First-principles data

B20 NiSi (P2$_1$3, no. 198), (001)-oriented surface, d$_{slab}$ = 4.5 Å by r²SCAN => DOS near E$_F$ (about ±0.2 eV) 0.383 states/eV per atom
α-SnO (P4/nmm) by LDA (remark: doubtful) => DOS near E$_F$ (about ±0.2 eV) 0.033 states/eV per atom
Ca2Au2Pb (P4/mbm), (100) surface, 11.7 Å film by LDA (remark: doubtful) => DOS near E$_F$ (about ±0.2 eV) 0.493 states/eV per atom
TaTiRu$_2$ (Pmma, no. 51), (100)-oriented surface, d$_{slab}$ = 6.6 Å by LDA => DOS near E$_F$ (about ±0.2 eV) 0.794 states/eV per atom
CaCo2P2 (I4/mmm), (100) surface, 3.8 Å film by r²SCAN => DOS near E$_F$ (about ±0.2 eV) 0.596 states/eV per atom, spin polarization near the Fermi level -54.08 %, maximum local spin moment 0.725 Bohr magnetons
Cu (Fm-3m), (110) surface, 7.5 Å film by PBEsol (remark: doubtful) => DOS near E$_F$ (about ±0.2 eV) 0.387 states/eV per atom
PtPdGeSi (Pmn21), (100) surface, 5.3 Å film by PW91 => DOS near E$_F$ (about ±0.2 eV) 0.457 states/eV per atom
Sc$_2$PtZn, (110) slab, thickness ~9 Å, Mg replacing the outermost Sc atoms by PBEsol => DOS near E$_F$ (about ±0.2 eV) 0.521 states/eV per atom
Zr$_4$PtZn (C2/m, no. 12), (100)-oriented surface, d$_{slab}$ = 10.9 Å by LDA => DOS near E$_F$ (about ±0.2 eV) 1.166 states/eV per atom
PtNiSi2 (Pmn21) by r²SCAN => DOS near E$_F$ (about ±0.2 eV) 0.234 states/eV per atom
WMoO5 (Amm2), (010) surface, 7.5 Å film by vdW-DF2 (remark: doubtful) => DOS near E$_F$ (about ±0.2 eV) 0.333 states/eV per atom
CsCl-type TiCo, (110)-oriented surface, d$_{slab}$ = 8.4 Å by vdW-DF => DOS near E$_F$ (about ±0.2 eV) 0.864 states/eV per atom, spin polarization near the Fermi level 7.24 %, maximum local spin moment 0.342 Bohr magnetons
ThRu$_2$Ge$_2$ (I4/mmm, no. 139), (100)-oriented surface, d$_{slab}$ = 8.5 Å by r2SCAN+D3(BJ)+SOC => DOS near E$_F$ (about ±0.2 eV) 0.612 states/eV per atom
CoNiB (Ima2, no. 46) by PBEsol => DOS near E$_F$ (about ±0.2 eV) 1.001 states/eV per atom, maximum local spin moment 0.274 Bohr magnetons
CuZnSe$_2$ (R3m, no. 160) by PBEsol => DOS near E$_F$ (about ±0.2 eV) 0.476 states/eV per atom, mean carrier speed at the Fermi energy 4.589 10⁵ m/s
NaCl-type LaSb, (001)-oriented surface, d$_{slab}$ = 9.7 Å by PBE (remark: doubtful) => DOS near E$_F$ (about ±0.2 eV) 0.116 states/eV per atom
ordered Zr$_{0.5}$Ti$_{0.5}$Se$_2$ (P2/m, no. 10), two-dimensional crystal, number of layers: 2 by r²SCAN (remark: doubtful) => DOS near E$_F$ (about ±0.2 eV) 0.106 states/eV per atom
Cu$_2$NiSn (Cmcm, no. 63) by PBE => DOS near E$_F$ (about ±0.2 eV) 0.464 states/eV per atom
W$_2$Ag (Fmmm, no. 69) by PBEsol => DOS near E$_F$ (about ±0.2 eV) 0.684 states/eV per atom, mean carrier speed at the Fermi energy 5.188 10⁵ m/s
TiTaO$_4$ (I$\bar{4}$m2, no. 119), (100)-oriented surface, d$_{slab}$ = 3.9 Å by PBE => DOS near E$_F$ (about ±0.2 eV) 0.470 states/eV per atom, spin polarization near the Fermi level 51.76 %, maximum local spin moment 0.296 Bohr magnetons
WMo$_2$ (Fmmm, no. 69), (001)-oriented surface, d$_{slab}$ = 6.7 Å by optB86b-vdW => DOS near E$_F$ (about ±0.2 eV) 0.966 states/eV per atom
PdTaNbSe$_6$ (Cm, no. 8) by rev-vdW-DF2 => DOS near E$_F$ (about ±0.2 eV) 0.169 states/eV per atom
VSi2, (001) film, about 10 Å thick by LDA => DOS near E$_F$ (about ±0.2 eV) 0.787 states/eV per atom
HfZrCN (P2$_1$/m, no. 11), (010)-oriented surface, d$_{slab}$ = 4.9 Å by PBEsol => DOS near E$_F$ (about ±0.2 eV) 0.420 states/eV per atom
TiNiSi$_4$ (R$\bar{3}$m, no. 166), (11$\bar{2}$0)-oriented surface, d$_{slab}$ = 5.5 Å by PBE => DOS near E$_F$ (about ±0.2 eV) 0.586 states/eV per atom
LiGeSi (R3m, no. 160), (11$\bar{2}$0)-oriented surface, d$_{slab}$ = 7.7 Å by PBE => DOS near E$_F$ (about ±0.2 eV) 0.221 states/eV per atom
hcp Li (P63/mmc), (0001) surface, 5.1 Å film by LDA => DOS near E$_F$ (about ±0.2 eV) 0.549 states/eV per atom
ZnSnAsSb (R3m, no. 160) by rev-vdW-DF2 (remark: doubtful) => DOS near E$_F$ (about ±0.2 eV) 0.049 states/eV per atom
PdIn, (110) slab, ~14 Å thick by PBEsol => DOS near E$_F$ (about ±0.2 eV) 0.416 states/eV per atom
W$_3$Ge$_2$Si$_4$ (C2/m, no. 12), (001)-oriented surface, d$_{slab}$ = 13.7 Å by PBEsol => DOS near E$_F$ (about ±0.2 eV) 0.517 states/eV per atom
NbSn$_2$Se$_6$ (C2/m, no. 12), two-dimensional crystal, 1 ML by PBE+D3(BJ) => DOS near E$_F$ (about ±0.2 eV) 0.230 states/eV per atom
ordered Hf$_{0.5}$Ti$_{0.5}$NbC$_2$ (C2/m, no. 12), (010)-oriented surface, d$_{slab}$ = 4.7 Å by optB88-vdW => DOS near E$_F$ (about ±0.2 eV) 0.589 states/eV per atom